Calculated properties

Within HSE06+D3(BJ), a 2D slab of In₂Ga₂SeSTe₂ (remark: doubtful) is found to have an electron affinity of 3.59 eV.

A 2D slab of Sb₃InSe₂Te₄ (uniaxial strain εyy = -0.75%, y in-plane and ⊥ shortest lattice vector) was studied in LDA (remark: doubtful), where its electron affinity equals 4.75 eV.

A sheet of SnGeF8 (on the lattice of TiSnF8) was studied in r²SCAN, where its electron affinity equals 6.58 eV.

Within rev-vdW-DF2, a sheet of PbO is found to have an electron affinity of 2.11 eV.

Within PBEsol, a 2D slab of NiPO₃ (remark: not the ground state) is found to have an electron affinity of 6.21 eV.

A 2D slab of Sb₂Te₃ (under an in-plane biaxial strain of +2%) was studied in PBE+D4, where its electron affinity equals 4.46 eV.

Within HSE06, a sheet of WMoTe4 is found to have an electron affinity of 3.62 eV.

Within PBE0@PBE, a 2D slab of BiSbS₃ (under an in-plane biaxial strain of +2.4%) is found to have an electron affinity of 4.70 eV.